First-principles data

Calculations on Ru1 Y2 Zn1 [#123] with DFT (r2SCAN) yield a states at the Fermi level of 0.63 per eV per atom.
With DFT (r2SCAN), we obtain for Ag3 Ge4 Mg1 Sr2 [#115] a states at the Fermi level of 0.37 per eV per atom.
With DFT (r2SCAN), we obtain for Ca1 In5 [#65] a states at the Fermi level of 0.40 per eV per atom.
Calculations on C1 N1 Sc6 Zn2 [#225] with DFT (r2SCAN) yield a states at the Fermi level of 0.77 per eV per atom.
With DFT (r2SCAN), we obtain for Ba2 Ir4 Mg1 Si4 [#63] a states at the Fermi level of 0.44 per eV per atom.
With DFT (r2SCAN), we obtain for Ca1 Y8 [#139] a states at the Fermi level of 1.00 per eV per atom.
Calculations on Ba2Au3Al4Sn [P-4m2] with DFT (r2SCAN) yield a states at the Fermi level of 0.48 per eV per atom.
With DFT (r2SCAN), we obtain for Fe4Rh [I4/mmm] a states at the Fermi level of 0.39 per eV per atom.
With DFT (r2SCAN), we obtain for Co12 P7 Pr2 [#174] a states at the Fermi level of 0.39 per eV per atom.
Calculations on Mn3Sn2Ge [P6/mmm] with DFT (r2SCAN) yield a states at the Fermi level of 0.38 per eV per atom.
With DFT (r2SCAN), we obtain for Ca2Cu7Ga [P-4m2] a states at the Fermi level of 0.43 per eV per atom.
With DFT (r2SCAN), we obtain for Au4 Ga4 Mg3 [#71] a states at the Fermi level of 0.31 per eV per atom.
Calculations on Y4Mg3Fe2 [P2/m] with DFT (r2SCAN) yield a states at the Fermi level of 0.75 per eV per atom.
With DFT (r2SCAN), we obtain for Ba2 Ga4 Mg1 Pt3 [#115] a states at the Fermi level of 0.62 per eV per atom.
Calculations on Ba2 O5 Zr2 [#123] with DFT (r2SCAN) yield a states at the Fermi level of 0.056 per eV per atom.
With DFT (r2SCAN), we obtain for Mg4Pd5Bi4 [R3m] a states at the Fermi level of 0.34 per eV per atom.
With DFT (r2SCAN), we obtain for Co1 Cr1 Ti2 [#123] a states at the Fermi level of 0.86 per eV per atom.
Calculations on Au2 Ba1 Sr1 [#123] with DFT (r2SCAN) yield a states at the Fermi level of 0.67 per eV per atom.
Calculations on Ca6 Mg5 Sr1 [#65] with DFT (r2SCAN) yield a states at the Fermi level of 0.81 per eV per atom.
With DFT (r2SCAN), we obtain for Ag1 Ir1 Sr3 [#12] a states at the Fermi level of 0.54 per eV per atom.
With DFT (r2SCAN), we obtain for Si4 Sr5 [#12] a states at the Fermi level of 0.32 per eV per atom.
With DFT (r2SCAN), we obtain for Al2 Cu3 Fe1 Hf2 [#156] a states at the Fermi level of 0.44 per eV per atom.
Calculations on C2 N4 Ti9 [#165] with DFT (r2SCAN) yield a states at the Fermi level of 0.68 per eV per atom.
With DFT (r2SCAN), we obtain for B2 Cr2 Mn1 [#127] a states at the Fermi level of 0.31 per eV per atom.
Calculations on Bi1 Ca5 Pd2 [#140] with DFT (r2SCAN) yield a states at the Fermi level of 0.52 per eV per atom.
With DFT (r2SCAN), we obtain for Ga2 Nd1 Ni1 [#65] a states at the Fermi level of 0.56 per eV per atom.
With DFT (r2SCAN), we obtain for Ca2Mg3Pd [R-3m] a states at the Fermi level of 0.58 per eV per atom.
Calculations on Cu2OSe [Cmcm] with DFT (r2SCAN) yield a states at the Fermi level of 0.43 per eV per atom.
Calculations on V2Mn3Al3 [Immm] with DFT (r2SCAN) yield a states at the Fermi level of 0.42 per eV per atom.
With DFT (r2SCAN), we obtain for Au5 La4 Pd3 [#6] a states at the Fermi level of 0.49 per eV per atom.
Calculations on Mn1 Rh2 Zn1 [#123] with DFT (r2SCAN) yield a states at the Fermi level of 0.64 per eV per atom.
With DFT (r2SCAN), we obtain for Ca6 Ir1 Zn2 [#14] a states at the Fermi level of 0.64 per eV per atom.